Computed values

underdense amorphous InGaZnO₄ of density 5.24 g/cm³, O atom (of a hydroxyl; neighbours In at 2.14 Å (which has 5 O), In at 2.16 Å (5 O), Zn at 2.26 Å (5 O); H at 0.984 Å; 0.98 Å from the defect) at interstitial H (charge +1; as a hydroxyl; nearest metals In at 2.6 Å, Zn at 2.6 Å, Ga at 2.7 Å, In at 2.8 Å and Zn at 2.8 Å) by r²SCAN with half a core hole (remark: such values missed their lab check; a learned potential made the glass) => chemical shift of the O K absorption edge onset vs. the same atom with the defect absent 2.57 eV, O K-edge XANES centroid shift (same atom, with defect minus without) 1.38 eV